| Compound | Space group | Theory | Density [g/cm³] | Energy above competing phases [meV/atom] | Cohesive energy [eV/atom] |
|---|---|---|---|---|---|
| K2Gd4MgHf2O12 | C2/c | r2SCAN | 7.06 | 40 | 6.51 |